DFT results

LDA predicts that B1 NbC (under uniaxial strain of +2.25% in the [111] direction, other dimensions fixed) has an electronic DOS in a window of about ±0.2 eV centered on the Fermi energy of 0.374 states/eV per atom, a ⟨v_F⟩ of 7.855 10⁵ m/s, an energy difference ΔE with respect to the unstrained lattice of 9.351 meV/atom and an axial stress under uniaxial loading (tensile positive) of 12.15 GPa.